Calculated properties

Compound	Space group	Case	Theory	Remark	Result
half-monolayer (2×1) phase of O in triply coordinated sites on Mo(110)	-	Cl atom (in Cl2Ti; bonded to Ti, and to Mo of the surface) of reacted TiCl4 (split into Cl2Ti (on Mo and O) and 2 × Cl (on Mo)), surface coverage 0.89 nm⁻²	r2SCAN ΔSCF on r2SCAN+rVV10 geometries	not checked against measurements; other products may be lower	chemical shift of the chlorine 2p3/2 binding energy relative to chlorine bonded to titanium in TiCl4 vapour, corrected by adding the work function of the adsorbate-free surface -1.93 eV; initial-state contribution to the chlorine 2p3/2 chemical shift from chlorine bonded to titanium in TiCl4 vapour, corrected by adding the adsorbate-free substrate's work function 0.43 eV; final-state component ΔE_final of the Cl 2p3/2 shift from Cl bonded to Ti in TiCl4 gas, after addition of the work function of the surface without adsorbate -2.36 eV
Si substituting for In in free-standing monolayer InSe	-	-	HSE06 hybrid DFT	depends on the cell's size; the carrier is lower when delocalised; such values missed their lab check	trap level Et − Ev (0/-) 2.60 eV; trap depth Ec − Et (0/-) -0.33 eV; charge-state transition energy E(0/-1) on the absolute vacuum scale -3.83 eV
Al(CH3)2ClF* + TaF4* → Ta(CH3)F4* + Al(CH3)ClF* step on the (110) surface of Al3Ta with Al termination	-	-	r2SCAN+rVV10//rev-vdW-DF2	this method puts whole depositions too far uphill	ΔEr (each adsorbed species calculated separately) -0.30 eV
3C-SiC	F-43m, no. 216	complex of a B-for-Si substitution and a B-for-Si substitution, ground-state configuration in each charge state	r2SCAN meta-GGA	not checked against measurements	trap level Et − Ev (0/-) 0.66 eV; pressure coefficient of the (0/-1) charge transition level with respect to the valence band edge -3 meV/GPa; pressure coefficient of the energy separation from the (0/-1) level up to the CBM 0 meV/GPa
CH2CHCH2* + O* -> CH2CHCH* + OH* on Rh (111)	-	-	rev-vdW-DF2	not checked against measurements	ΔEr (each adsorbed species calculated separately) 0.35 eV
TiO2:Zr (rutile, 4 Zr_Ti in 8 f.u.)	-	one SQS realization, zero-stress geometry, s.g. Cm, axes in the parent rutile setting with a ≤ b	r2SCAN+rVV10	not checked against measurements; the cell is polar, so this may be a frozen ferroelectric's response; its symmetry isn't settled; undoped rutile TiO2 comes out much too soft; includes local shifts around the defects	P_ion (formal charges) 8.7 μC/cm2
an O vacancy in amorphous InGaZnO4 (cooled at 270 K/ps)	-	168-atom sample no. 8	r2SCAN meta-GGA	a learned potential made the glass; not checked against measurements	average site energy over all O sites, referenced to the lowest-energy configuration found, q = +2, local relaxation only 1.35 eV; energy standard deviation over every O site, q = +2, local relaxation only 0.70 eV
gas-phase dissociation InMe2(hfac) → InMe(hfac) + CH3	-	hfac: hexafluoroacetylacetonato	r2SCAN-D4//ωB97X-D3(BJ)	not checked against measurements	bond dissociation energy (BDE) at 0 K 2.53 eV
gaseous SiFBrI	-	name: bromofluoroiodosilyl radical	ωB97X-D3(BJ)	-	stockholder (Hirshfeld) charge on Si 0.30 e; stockholder (Hirshfeld) charge on F -0.19 e; stockholder (Hirshfeld) charge on Br -0.08 e; stockholder (Hirshfeld) charge on I -0.03 e; Si Hirshfeld spin population 0.63; F Hirshfeld spin population 0.06
hexagonal Ni12Y2As7	P-6, no. 174	r²SCAN geometry	r2SCAN+SOC + Boltzmann transport with a constant relaxation time	the same calculation in r2SCAN missed its lab check on Hall coefficients for a constant mean free path; so anisotropic that a polycrystal's value can lie far from the mean	ordinary RH at 295 K (H ∥ a, low-field limit, negative if electron-like) 3.67 ×10⁻¹⁰ m³/C; low-field ordinary Hall coefficient RH at 295 K for B ∥ c 5.00 ×10⁻¹⁰ m³/C; ordinary Hall effect (OHE) coefficient averaged over orientations at 295 K (weak field, negative for electrons) 4.11 ×10⁻¹⁰ m³/C
α-cristobalite SiO2(101) with 4.9 single silanols per nm²	-	surface O atom (bonded to H and Si, and to Ta of the adsorbate; donating an H bond to O; level with the adsorbate-free surface's top heavy atom) beside the adsorbed product of the step Ta-O-H* + Hf(NMe2)4 → Ta-O-Hf(NMe2)3* + HNMe2 (earlier: TaCl5 binds at O-H and loses Cl as HCl, then H2O replaces the grafted group's Cl with OH, releasing HCl (four times)), coverage 0.61 per nm²	r2SCAN on r2SCAN+rVV10 geometries	the product may have lower forms	initial-state Bader charge of O (no core hole) -1.51 e; final-state Bader charge of O, including the core-hole charge -0.90 e
clean Cu2O(111)	-	ordered monolayer of the phosphonic acid C10H6F17O3P (R-PO(OH)2 → RPO3H* + H*, R = 1H,1H,2H,2H-perfluorodecyl, H* on a surface anion), 2.15 molecules/nm², 2 per cell	BEEF-vdW on rev-vdW-DF2 geometries	this kind of calculation missed its lab check; such changes were mostly too negative; a non-stoichiometric surface may be more stable; a proton has passed between the heads, so the equation gives their average form; includes a rearrangement of the surface	Φ_coated − Φ_uncoated (step in E_vac at zero band bending) 0.32 eV